Simulation summary

[SevenNet-l3i5 (machine-learned potential)] ScPd2Cu (P4/mmm), Cd substituting for Pd, 1 in 16: ΔE_sub = 1.51 eV
[PBEsol+D3(BJ)] Zn3Mg2Se2Te3 (Cm, No. 8), Zn-site Al (AlZn) (site 1 of 3), 1 in 9 (remark: doubtful: it includes the strain energy of another functional's geometry): ΔE_sub = 1.18 eV
[r2SCAN+D3(BJ)-ATM] RuMo7N8 (P3m1, No. 156), N-site C (CN) (site 4 of 4), 1 in 16: ΔE_sub = 1.12 eV
[rev-vdW-DF2] Pt2Al3 (P-3m1), Zr substituting for Pt, 1 in 18 (remark: doubtful: it includes the strain energy of another functional's geometry): ΔE_sub = 4.29 eV
[DFT-PBEsol] MgY2Zn3 (P-3m1), Sr substituting for Y (site 3 of 3), 1 in 12: ΔE_sub = 0.87 eV
[DFT-r2SCAN] zinc-blende InP (F-43m), Er substituting for In, 1 in 16 (remark: doubtful): ΔE_sub = -0.78 eV
[DFT-r2SCAN] rock-salt CdS (Fm-3m), Gd substituting for Cd, 1 in 16 (remark: doubtful): ΔE_sub = -3.46 eV
[DFT-HSE06] tungsten diarsenide (WAs2) (C2/m, No. 12), W-site Au (AuW), 1 in 12 (remark: doubtful: it includes the strain energy of another functional's geometry): ΔE_sub = 2.22 eV
[PET-OMat-S+D3(BJ) (machine-learned potential)] In2Zn2S5 (R3m, No. 160), S-site Se (SeS) (next to 1 Zn), 1 in 20: ΔE_sub = 0.43 eV
[DFT-r2SCAN] Ag2Au (Immm, No. 71), Au-site Pd (PdAu), 1 in 9: ΔE_sub = -0.20 eV
[SCAN+rVV10] Mg2AgAlTe4 (I-42m), Cd substituting for Al, 1 in 5 (remark: doubtful: it includes the strain energy of another functional's geometry): ΔE_sub = 1.31 eV
[BEEF-vdW] Al6Ba5 (P-6m2, No. 187), Ba-site K (KBa) (5-fold site), 1 in 15 (remark: doubtful: it includes the strain energy of another functional's geometry): ΔE_sub = 0.98 eV
[DFT-HSE06] Mg5Si3 (Fmmm), Al substituting for Si (5-fold site), 1 in 12: ΔE_sub = 0.67 eV
[DFT-r2SCAN] Hf3ZrFe4 (P4/mmm), Co substituting for Fe (next to 4 Hf and 4 Zr), 1 in 16 (remark: doubtful): ΔE_sub = -0.86 eV
[DFT-PBEsol] Al4In2As3Sb3 (P3m1, No. 156), Sb-site Te (TeSb) (site 3 of 3), 1 in 12 (remark: doubtful): ΔE_sub = -0.10 eV
[r2SCAN+rVV10] GaIrFeTi (F-43m, No. 216), Ir-site Ru (RuIr), 1 in 8 (remark: doubtful: it includes the strain energy of another functional's geometry): ΔE_sub = 0.52 eV
[PBEsol+D3(BJ)] SnIn2Mg9 (P4/mmm, No. 123), Mg-site Cd (CdMg) (site 1 of 4), 1 in 36 (remark: doubtful: it includes the strain energy of another functional's geometry): ΔE_sub = 0.16 eV
[PET-MAD-S 1.6 (machine-learned potential)] GaTi2C MAX phase (P6_3/mmc, No. 194), Ti-site In (InTi), 1 in 16: ΔE_sub = 3.41 eV
[MS1] lead(II,IV) oxide (Pb3O4) (Pbam, No. 55), O-site Br (BrO) (3-fold site), 1 in 16 (remark: doubtful: it includes the strain energy of another functional's geometry): ΔE_sub = 1.89 eV
[PET-OMat-S (machine-learned potential)] SnF3 (Fm-3m, No. 225), Sn-site Pb (PbSn) (site 2 of 2), 1 in 8: ΔE_sub = -0.41 eV
[vdW-DF-cx] BaSiSe3 (C2/m), Al substituting for Si, 1 in 8 (remark: doubtful: it includes the strain energy of another functional's geometry): ΔE_sub = -0.16 eV
[DFT-HSE06] RuTiP (P31m, No. 157), P-site As (AsP) (next to 6 Ru and 3 Ti), 1 in 9: ΔE_sub = 1.04 eV
[DFT-PBEsol] RhBaSbO6 (P312, No. 149), Rh-site Pd (PdRh), 1 in 6: ΔE_sub = 0.99 eV
[PET-OMat-S (machine-learned potential)] ZnPtRhHf (I-4m2, No. 119), Pt-site Au (AuPt), 1 in 8: ΔE_sub = 1.18 eV
[WC] stannite ZnCu2GeTe4, Zn-site Co (CoZn), 1 in 4 (remark: doubtful: it includes the strain energy of another functional's geometry): ΔE_sub = 1.36 eV
[DFT-PBEsol] Ir3V (Pm-3m, No. 221), vanadium-site Cu (Cu_V), 1 in 8 (remark: doubtful): ΔE_sub = 2.34 eV
[DFT-HSE06] Pb2RuLiO6 (P2_1/c, No. 14), O-site Cl (ClO) (site 3 of 3), 1 in 24 (remark: doubtful: it includes the strain energy of another functional's geometry): ΔE_sub = 0.95 eV
[SG4] ZnHg3CdTe5 (R3m, No. 160), Te-site Bi (BiTe) (site 4 of 5), 1 in 20 (remark: doubtful: it includes the strain energy of another functional's geometry): ΔE_sub = 1.62 eV
[DFT-r2SCAN] ordered Sn0.1875Si0.8125 (Pm, No. 6), Sn-site Bi (BiSn) (site 2 of 3), 1 in 6: ΔE_sub = 1.02 eV
[DFT-PBEsol] Mg2PdAu4Zn (P4/mmm), Hg substituting for Au, 1 in 16: ΔE_sub = 0.42 eV
[DFT (LDA)] GST124 (GeSb2Te4) (R3m, No. 160), Sb-site Zn (ZnSb) (site 1 of 2), 1 in 8 (remark: doubtful: it includes the strain energy of another functional's geometry): ΔE_sub = -0.08 eV
[vdW-DF3-opt1] Ca4Bi6O13 (Pm), Ba substituting for Ca, 1 in 8: ΔE_sub = 1.01 eV